Relaxed structures from a DFT study of Ti(NMe2)4 adsorbed on bare θ-TaN(0001), ending in Ta

They can include metastable forms and reference structures, such as a clean host or a free molecule. Learned potentials proposed many of the starting structures, and made any amorphous part.

A slab (C8H24N40Ta48Ti), relaxed in vdW-DF2 with the first 36 atoms held:
121
Lattice="10.427 0 0 -5.2135 9.03 0 0 0 33.9009" pbc="T T F"
Ta 0 0 5.136
Ta 5.214 0 5.136
Ta 2.606 1.505 5.136
Ta 7.82 1.505 5.136
Ta 0 3.01 5.136
Ta 5.214 3.01 5.136
Ta -2.606 4.515 5.136
Ta 2.606 4.515 5.136
Ta 0 6.02 5.136
Ta 5.213 6.02 5.136
Ta -2.606 7.525 5.136
Ta 2.606 7.525 5.136
N 3.475 0 6.616
N 8.689 0 6.616
N 0.869 1.505 6.616
N 6.083 1.505 6.616
N -1.738 3.01 6.616
N 3.475 3.01 6.616
N 0.869 4.515 6.616
N 6.083 4.515 6.616
N -1.738 6.02 6.616
N 3.475 6.02 6.616
N -4.345 7.525 6.616
N 0.869 7.525 6.616
Ta 0 0 8.095
Ta 5.214 0 8.095
Ta 2.606 1.505 8.095
Ta 7.82 1.505 8.095
Ta 0 3.01 8.095
Ta 5.214 3.01 8.095
Ta -2.606 4.515 8.095
Ta 2.606 4.515 8.095
Ta 0 6.02 8.095
Ta 5.213 6.02 8.095
Ta -2.606 7.525 8.095
Ta 2.606 7.525 8.095
N 8.688 0.001 9.574
N 0.866 1.509 9.576
N 6.083 1.506 9.579
N -1.736 3.011 9.584
N 3.476 3.01 9.573
N 0.863 4.514 9.584
N 6.085 4.512 9.578
N -1.734 6.014 9.581
N 3.475 6.021 9.572
N -4.345 7.524 9.57
N 0.866 7.52 9.577
N -1.737 9.028 9.57
Ta -0.003 0.006 11.052
Ta 2.606 1.51 11.05
Ta 7.82 1.507 11.069
Ta -0.003 3.016 11.087
Ta 5.214 3.008 11.065
Ta -2.599 4.51 11.075
Ta 2.602 4.516 11.059
Ta -0.003 6.009 11.085
Ta 5.218 6.02 11.052
Ta -2.604 7.52 11.052
Ta 2.604 7.523 11.054
Ta -0.002 9.028 11.054
N 8.681 0.005 12.496
N 0.876 1.506 12.515
N 6.082 1.504 12.511
N 3.466 3.012 12.482
N 0.869 4.513 12.545
N 6.086 4.51 12.523
N -1.735 6.016 12.532
N 3.482 6.027 12.481
N -4.346 7.536 12.48
N 0.862 7.514 12.52
N -1.746 9.029 12.473
N -1.728 3.006 12.552
Ta 2.631 1.468 13.979
Ta 7.825 1.471 14.038
Ta 2.656 4.532 13.983
Ta 5.17 6.047 13.996
Ta -2.639 7.538 13.981
Ta 2.606 7.556 13.995
Ta 0.011 8.996 13.985
Ta 5.23 8.998 13.99
Ta 0.116 2.913 14.144
Ta 5.208 3.049 14.059
Ta 7.764 4.527 14.076
Ta 0.027 6.103 14.153
H -0.849 4.471 14.86
H 4.346 1.458 15.018
C 6.791 3.009 15.622
H 7.227 2.05 16.06
N 7.371 4.167 16.298
N 0.233 2.708 16.524
H 5.517 5.222 16.529
N -0.14 6.256 16.632
H -2.045 7.242 16.729
H 0.208 0.58 16.774
H 2.094 3.753 16.757
Ti -1.025 4.349 16.807
H 9.045 1.337 16.902
H 1.601 7.461 16.894
H 2.202 2.012 16.988
H 1.909 5.729 17.003
H -0.661 8.305 16.991
C -0.33 1.466 17.144
C 6.406 4.957 17.118
C 1.572 2.893 17.168
C -1.056 7.301 17.188
C 1.196 6.507 17.259
H 6.874 5.873 17.476
H 6.065 4.367 17.974
H -0.217 1.498 18.234
H 1.466 3.015 18.256
H -1.171 7.183 18.276
H 1.117 6.582 18.351
H 7.511 2.69 18.529
N -1.327 4.09 18.757
C 8.101 3.161 19.315
H 0.308 5.243 19.479
H 8.586 2.362 19.896
C -0.498 4.614 19.852
H 7.411 3.682 19.996
H -0.042 3.798 20.434
H -1.098 5.215 20.553
